Ti$_6$RuRh (I4/mmm, No. 139), in the unit cell of Zr$_6$RuRh
functional: r²SCAN
C33: 69.50 GPa
C44: 22.91 GPa
isotropic Poisson ratio (VRH): 0.232
v$_L$ (polycrystal): 4.054 km s⁻¹
aggregate shear-wave velocity V$_S$: 2.396 km s⁻¹
Debye temperature Θ$_D$ from the average sound velocity: 290.3 K

Zr$_4$C$_3$P (R-3m, No. 166)
functional: r²SCAN
C33: 376.2 GPa
C44: 160.8 GPa
isotropic Poisson ratio (VRH): 0.206
v$_L$ (polycrystal): 7.973 km s⁻¹
aggregate shear-wave velocity V$_S$: 4.850 km s⁻¹
Debye temperature Θ$_D$ from the average sound velocity: 656.2 K

HfS2 (P-3m1), on the lattice of PtS2
functional: r2SCAN+D3(BJ)
C33: 195.5 GPa
C44: 59.26 GPa
isotropic Poisson ratio (VRH): 0.272

ZrNi$_2$Sb (P6$_3$/mmc, No. 194)
functional: r²SCAN
C33: 212.9 GPa
C44: 76.78 GPa
isotropic Poisson ratio (VRH): 0.311
v$_L$ (polycrystal): 5.372 km s⁻¹
aggregate shear-wave velocity V$_S$: 2.814 km s⁻¹
Debye temperature Θ$_D$ from the average sound velocity: 373.4 K

Hf5Mo4 (P-3m1)
functional: r²SCAN
C33: 242.6 GPa
C44: 48.20 GPa
isotropic Poisson ratio (VRH): 0.340
v$_L$ (polycrystal): 4.186 km s⁻¹
aggregate shear-wave velocity V$_S$: 2.059 km s⁻¹
Debye temperature Θ$_D$ from the average sound velocity: 258.8 K

Ba$_2$NiCu$_3$Si$_2$ (P3m1, No. 156)
functional: r²SCAN
C33: 110.1 GPa
C44: 11.46 GPa
isotropic Poisson ratio (VRH): 0.321

CsNa$_2$NbSe$_4$ (I-42m, No. 121)
functional: r²SCAN
C33: 24.60 GPa
C44: 5.36 GPa
isotropic Poisson ratio (VRH): 0.334
v$_L$ (polycrystal): 2.825 km s⁻¹
aggregate shear-wave velocity V$_S$: 1.412 km s⁻¹
Debye temperature Θ$_D$ from the average sound velocity: 146.5 K

Ag$_4$Al (R-3m, No. 166)
functional: GGA-PBEsol
C33: 189.8 GPa
C44: 31.39 GPa
isotropic Poisson ratio (VRH): 0.364
v$_L$ (polycrystal): 4.159 km s⁻¹
aggregate shear-wave velocity V$_S$: 1.922 km s⁻¹
Debye temperature Θ$_D$ from the average sound velocity: 253.5 K